We ran AM05 on Cs2InSb (cesium indium antimonide) (space group P2_1/m, #11) (-1% uniaxial strain along [010]) (remark: doubtful) and found that its effective mass of electrons is 0.58 mₑ. When face-centered cubic Ar (at 4 GPa) is calculated with r²SCAN+D3(BJ), the effective mass of electrons is 0.48 mₑ. As measured, Ar (solid, Fm-3m) at ambient pressure has an electron mass of 0.45 m_e (from Wannier series of methyl iodide impurity, impurity absorption spectra). When C12H16NiO2S8 (space group P-1) (at 4 GPa) is calculated with r2SCAN, the effective mass of electrons is 1.59 mₑ. We ran r2SCAN on Cd3Be2STe4 (space group Cm) (+1.5% shear strain between [010] and [100]) and found that its effective mass of electrons is 0.17 mₑ.